Crystal	Symmetry	Method	Result
NdPt3Al2	P6/mmm, No. 191	r2SCAN	density ρ 12.18 g/cc; energy relative to the most stable decomposition products 10 meV atom⁻¹; D(EF) 0.30 per eV per atom
Ca2ZrO4	Pbam, No. 55	DD-r²SCANH with spin-orbit coupling	excess of the smallest direct bandgap over the fundamental bandgap at the DD-r2SCANH level 0.00 eV